| Compound | Space group | Case | Theory | Remark | Result |
|---|---|---|---|---|---|
| Ni₂Co₂SiGe₃ | #6 | - | DFT (PBEsol) | - | mean density of states in a window of roughly ±0.2 eV centred on EF 0.387 states/eV per atom |
| Ni₅Pt | #10 | +2.25% uniaxial strain parallel to [010] | WC | - | mean density of states in a window of roughly ±0.2 eV centred on EF 1.689 states/eV per atom; spin polarization ratio near the Fermi energy -73.23 %; maximum atom-resolved spin moment 0.737 Bohr magnetons |
| NiRu | #221 | - | DFT-LDA | - | mean density of states in a window of roughly ±0.2 eV centred on EF 1.111 states/eV per atom; average Fermi velocity 4.193 10⁵ m/s; relative energy E_rel (reference: P3m1 structure) 126.6 meV atom⁻¹ |
| Nb₂Se₅ | #139 | 2 GPa | DFT (PBEsol) | - | mean density of states in a window of roughly ±0.2 eV centred on EF 0.503 states/eV per atom |
| Sn2CSi | R3m | +1% biaxial strain in the (0001) plane, other dimensions held | DFT (PBE) | - | mean density of states in a window of roughly ±0.2 eV centred on EF 0.199 states/eV per atom; average Fermi velocity 3.775 10⁵ m/s; strain energy 1.770 meV atom⁻¹; mean in-plane normal stress in the tension-positive convention 1.518 GPa |
| Sc2AlSb3 | P-6m2 | - | optB88-vdW | - | mean density of states in a window of roughly ±0.2 eV centred on EF 0.310 states/eV per atom |
| Cr3CoPdNi | P4mm | - | optB88-vdW | doubtful | mean density of states in a window of roughly ±0.2 eV centred on EF 1.370 states/eV per atom; spin polarization ratio near the Fermi energy 7.96 %; maximum atom-resolved spin moment 2.533 Bohr magnetons |
| vanadium dioxide(R) | - | - | r2SCAN meta-GGA | - | mean density of states in a window of roughly ±0.2 eV centred on EF 0.436 states/eV per atom; spin polarization ratio near the Fermi energy 100 %; maximum atom-resolved spin moment 1.107 Bohr magnetons |